Computed values

Zr0.25Cr0.75N in Fm-3m, No. 225, substitutionally disordered alloy by DFT (r2SCAN) => mean nearest neighbour distances (Cr–N) 2.13 Å, mean nearest neighbour distances (Zr–N) 2.20 Å
Al0.733Rh0.267P in F-43m, random alloy by DFT (r2SCAN) => mean nearest neighbour distances (Al–P) 2.37 Å, mean nearest neighbour distances (Rh–P) 2.28 Å
AgAl0.1In0.9O2 in R-3m, No. 166, substitutionally disordered alloy by DFT (r2SCAN) => mean nearest neighbour distances (In–O) 2.18 Å, mean nearest neighbour distances (Al–O) 1.96 Å
BaW0.25Mo0.75O4 in I41/a, No. 88, substitutionally disordered alloy by DFT (r2SCAN) => mean nearest neighbour distances (Mo–O) 1.77 Å, mean nearest neighbour distances (W–O) 1.78 Å
SrRu0.5V0.5O3 in Pm-3m, No. 221, substitutionally disordered alloy by r2SCAN+U => mean nearest neighbour distances (V–O) 1.93 Å, mean nearest neighbour distances (Ru–O) 1.98 Å
Mg0.25Hf0.75B2 in P6/mmm, No. 191, substitutionally disordered alloy by DFT (r2SCAN) => mean nearest neighbour distances (Hf–B) 2.51 Å, mean nearest neighbour distances (Mg–B) 2.51 Å
CuGa0.875Al0.125Te2 in I-42d, No. 122, substitutionally disordered alloy by r2SCAN+rVV10 => mean nearest neighbour distances (Al–Te) 2.63 Å, mean nearest neighbour distances (Ga–Te) 2.64 Å
Al0.25Fe0.75Pt3 in Pm-3m, No. 221, substitutionally disordered alloy by DFT (r2SCAN) => mean nearest neighbour distances (Fe–Pt) 2.75 Å, mean nearest neighbour distances (Al–Pt) 2.75 Å